DFT results

We ran r2SCAN+rVV10 on the (041) GaCdHg$_2$CuTe$_5$ surface (C222$_1$, orthorhombic) and found that its surface formation energy is 0.39 J/m².
When the (10$\bar{1}$4) Sn$_4$BiPTe$_4$ surface (R3m, rhombohedral) is calculated with r²SCAN, the surface formation energy is 0.29 J/m².
When the (0001) SnCuY$_3$S$_7$ surface (P6$_3$, hexagonal) is calculated with r²SCAN (remark: may be polar), the surface formation energy is 0.79 J/m².
When the (331) Fe$_8$MnTa$_7$Sb$_7$Te surface (F$\bar{4}$3m, cubic) is calculated with r²SCAN, the surface formation energy is 1.94 J/m².
When the (103) Sn$_2$ZnCdAs$_4$ surface (I$\bar{4}$, tetragonal) is calculated with r2SCAN+rVV10, the surface formation energy is 0.80 J/m².
We ran r²SCAN on the (011) surface of GaGe8As (Imm2) (remark: may be polar) and found that its surface formation energy is 1.10 J/m².
We ran r²SCAN on the (101) Cs$_4$Al$_2$O$_6$ surface (P$\bar{1}$, triclinic) and found that its surface formation energy is 0.55 J/m².
We ran r²SCAN on the (312) surface of Mg2PtH (I4/mcm) and found that its surface formation energy is 1.11 J/m².
We ran r²SCAN on the (0001) surface of NaTiWCo2As3 (P3m1) (no spin) and found that its surface formation energy is 0.57 J/m².
We ran r²SCAN on the (001) surface of NaCoPtO4 (P4122) (no spin) and found that its surface formation energy is 1.39 J/m².
We ran PBEsol on the (211) HgAu$_3$ surface (Pm$\bar{3}$m, cubic) and found that its surface formation energy is 0.82 J/m².
When the (0001) surface of GaS (R3m) is calculated with r2SCAN+rVV10, the surface formation energy is 0.13 J/m².
We ran r2SCAN+rVV10 on the (211) lithium aluminum ditelluride surface (I$\bar{4}$2d, tetragonal) and found that its surface formation energy is 0.58 J/m².
We ran r2SCAN+rVV10 on the (13$\bar{1}$) Ca$_2$GeSe$_3$ surface (Cm, monoclinic) and found that its surface formation energy is 0.45 J/m².
We ran r²SCAN on the (01$\bar{1}$2) Be$_2$NbC$_2$ surface (P$\bar{3}$m1, trigonal) and found that its surface formation energy is 1.85 J/m².
When the (011) surface of SrLa3LuSi3O13 (P21) is calculated with r²SCAN, the surface formation energy is 1.24 J/m².